First-principles data

## cubic KCl(110) grown on rhombohedral KDyS2(10-14)
r²SCAN+rVV10 with HSE06 band edges results
remark: 4f levels left out
VBO (KCl relative to KDyS2): -2.16 eV
CBO (KCl relative to KDyS2): 1.27 eV

## monoclinic Ta2O5(100) grown on rhombohedral NaBiO3(0001)
r²SCAN+rVV10 with HSE06 band edges results
VBO (Ta2O5 relative to NaBiO3): 0.258 eV
CBO (Ta2O5 relative to NaBiO3): 2.31 eV

## hexagonal MoSe2(0001) grown on spinel ZnCr2O4(111)
r²SCAN+rVV10 with HSE06 band edges results
VBO (MoSe2 relative to ZnCr2O4): 1.11 eV
CBO (MoSe2 relative to ZnCr2O4): -1.74 eV

## rock-salt MgO(100) grown on tetragonal MgSiAs2(001)
r²SCAN+rVV10 with HSE06 band edges results
VBO (MgO relative to MgSiAs2): -1.39 eV
CBO (MgO relative to MgSiAs2): 3.55 eV

## rock-salt KF(100) grown on cubic SrMnO3(100)
r²SCAN+rVV10 with HSE06 band edges results
VBO (KF relative to SrMnO3): -2.92 eV
CBO (KF relative to SrMnO3): 3.53 eV

## cubic Li2Se(111) grown on tetragonal KInTe2(100)
r²SCAN+rVV10 with HSE06 band edges results
VBO (Li2Se relative to KInTe2): 0.604 eV
CBO (Li2Se relative to KInTe2): 2.67 eV

## trigonal HfS2(0001) grown on trigonal Hf2N2S(0001)
r²SCAN+rVV10 with HSE06 band edges results
VBO (HfS2 relative to Hf2N2S): -1.16 eV
CBO (HfS2 relative to Hf2N2S): -1.06 eV

## cubic NaCl(100) grown on α-SrBr2(001)
r²SCAN+rVV10 with HSE06 band edges results
VBO (NaCl relative to SrBr2): -1.33 eV
CBO (NaCl relative to SrBr2): -0.156 eV

## cubic LiBr(100) grown on trigonal SrMg2As2(0001)
r²SCAN+rVV10 with HSE06 band edges results
VBO (LiBr relative to SrMg2As2): -3.18 eV
CBO (LiBr relative to SrMg2As2): 1.09 eV

## tetragonal BiOBr(001) grown on cubic MgSe(100)
r²SCAN+rVV10 with HSE06 band edges results
VBO (BiOBr relative to MgSe): -2.79 eV
CBO (BiOBr relative to MgSe): -2.53 eV

## P42/mnm GeO2(100) on I-42d SiO2(110)
r²SCAN+rVV10 with HSE06 band edges results
VBO (GeO2 relative to SiO2): 0.480 eV
CBO (GeO2 relative to SiO2): -3.60 eV

## cubic NaCl(100) grown on α-Nd2S3(100)
r²SCAN+rVV10 with HSE06 band edges results
remark: 4f levels left out
VBO (NaCl relative to Nd2S3): -1.74 eV
CBO (NaCl relative to Nd2S3): 3.51 eV

## cubic SrTiO3(100) grown on orthorhombic SrBi2Ta2O9(100)
r²SCAN+rVV10 with HSE06 band edges results
VBO (SrTiO3 relative to SrBi2Ta2O9): 0.120 eV
CBO (SrTiO3 relative to SrBi2Ta2O9): -0.280 eV

## P41212 SiO2(001) on Fd-3m ZnAl2S4(100)
r²SCAN+rVV10 with HSE06 band edges results
VBO (SiO2 relative to ZnAl2S4): -1.86 eV
CBO (SiO2 relative to ZnAl2S4): 2.28 eV

## cubic NaF(100) grown on cubic KBr(100), fit 2
r²SCAN+rVV10 with HSE06 band edges results
VBO (NaF relative to KBr): -2.41 eV
CBO (NaF relative to KBr): 0.908 eV

## hexagonal BN(0001) grown on orthorhombic ScAlN2(010) [wurtzite (10-10)]
r²SCAN+rVV10 with HSE06 band edges results
VBO (BN relative to ScAlN2): -1.86 eV
CBO (BN relative to ScAlN2): -0.558 eV